{"formula": "Fe4CoGe", "sg": "P4/mmm", "case": "(110) surface", "xc": "r²SCAN", "γ_surf [J/m^2]": 1.7}
{"formula": "Sc₂Ni₃Be (202̄5) surface", "sg": "R3̄m", "case": "ISPIN = 1", "xc": "r²SCAN", "γ_surf [J/m^2]": 1.8}
{"formula": "Sr₂TmTaO₆ (113̄) surface", "sg": "P2₁/c", "xc": "r²SCAN", "γ_surf [J/m^2]": 1.3}
{"formula": "TiV₂O₄ (110) surface", "sg": "Cmmm", "xc": "r2SCAN+rVV10", "γ_surf [J/m^2]": 1.6}
{"formula": "AgCu2AsTe4", "sg": "I-4", "case": "(116) surface", "xc": "r2SCAN+rVV10", "γ_surf [J/m^2]": 0.4}
{"formula": "TlICl₄ (001) surface", "sg": "I4/mcm", "xc": "r²SCAN", "remark": "may be polar", "γ_surf [J/m^2]": 0.4}
{"formula": "NbSiO4", "sg": "Pmmn", "case": "(211) surface", "xc": "r²SCAN", "γ_surf [J/m^2]": 1.1}
{"formula": "Cu₂MgIn₂S₅ (312̄) surface", "sg": "C2", "xc": "r²SCAN", "remark": "may be polar", "γ_surf [J/m^2]": 0.6}
{"formula": "ordered ZnGe₀.₅Si₀.₅N₂ (100) surface", "sg": "P2₁", "xc": "r²SCAN", "γ_surf [J/m^2]": 2.0}
{"formula": "Bi₄O₄Se₃ (213) surface", "sg": "Amm2", "xc": "r²SCAN", "γ_surf [J/m^2]": 0.4}
{"formula": "AgCoO₂ (213̄0) surface", "sg": "P6₃/mmc", "case": "ISPIN = 1", "xc": "r2SCAN+U", "γ_surf [J/m^2]": 1.6}
{"formula": "ordered CdSnAs₁.₅P₀.₅ (310) surface", "sg": "C2", "xc": "r²SCAN", "γ_surf [J/m^2]": 0.6}
{"formula": "TlBaAg₂Te₄ (001) surface", "sg": "I4mm", "xc": "r2SCAN+rVV10", "γ_surf [J/m^2]": 0.3}
{"formula": "Ni₂B (321) surface", "sg": "I4/mcm", "case": "ISPIN = 1", "xc": "r²SCAN", "γ_surf [J/m^2]": 2.5}
{"formula": "In3AlSb4", "sg": "P-43m", "case": "(331) surface", "xc": "r2SCAN+rVV10", "γ_surf [J/m^2]": 0.7}
{"formula": "Zr₃Rh (112) surface", "sg": "I4̄2m", "xc": "r²SCAN", "γ_surf [J/m^2]": 1.7}
{"formula": "ordered ZnTe₀.₈Se₀.₂ (110) surface", "sg": "Imm2", "xc": "r2SCAN+rVV10", "γ_surf [J/m^2]": 0.6}
{"formula": "Mg₃MnTe₄ (113) surface", "sg": "P4̄m2", "xc": "r²SCAN", "γ_surf [J/m^2]": 0.5}
{"formula": "Fe₃AlSi₂ (101̄0) surface", "sg": "P6/mmm", "xc": "r²SCAN", "γ_surf [J/m^2]": 1.9}
{"formula": "LuPdGa₂ (021) surface", "sg": "Cmcm", "xc": "r2SCAN+rVV10", "γ_surf [J/m^2]": 1.7}
{"formula": "ScCoNiSi₃ (001) surface", "sg": "I4/mmm", "case": "ISPIN = 1", "xc": "r²SCAN", "γ_surf [J/m^2]": 1.9}
{"formula": "ScSbTe₃ (0001) surface", "sg": "R3m", "xc": "r2SCAN+rVV10", "γ_surf [J/m^2]": 0.2}
{"formula": "YVFe₁₁ (100) surface", "sg": "Imm2", "xc": "r²SCAN", "γ_surf [J/m^2]": 2.2}
{"formula": "ordered Mg₀.₄Hg₀.₂Zn₀.₄Se (102̄) surface", "sg": "C2", "xc": "r²SCAN", "γ_surf [J/m^2]": 0.4}
{"formula": "SbTe₂ (112̄2) surface", "sg": "P3̄m1", "xc": "r2SCAN+rVV10", "γ_surf [J/m^2]": 0.2}
{"formula": "Na₅AsSe₄Br₂ (001) surface", "sg": "Amm2", "xc": "r2SCAN+rVV10", "γ_surf [J/m^2]": 0.3}
{"formula": "PbGeO₃ (31̄2̄1) surface", "sg": "R3̄", "xc": "r²SCAN", "γ_surf [J/m^2]": 0.5}
{"formula": "PrZn₂P₂ (101̄3) surface", "sg": "P3̄m1", "xc": "r²SCAN", "γ_surf [J/m^2]": 0.6}
{"formula": "Pd8GaSn2", "sg": "P4/mmm", "case": "(113) surface", "xc": "r²SCAN", "γ_surf [J/m^2]": 1.3}
{"formula": "Hg₂ZnSe₃ (010) surface", "sg": "Imm2", "xc": "r²SCAN", "γ_surf [J/m^2]": 0.2}
{"formula": "Cu₂CdSiSe₄ (001) surface", "sg": "I4̄2m", "xc": "r2SCAN+rVV10", "γ_surf [J/m^2]": 0.4}
{"formula": "Ta₃SiN₄ (211) surface", "sg": "Pm3̄m", "xc": "r²SCAN", "γ_surf [J/m^2]": 0.1}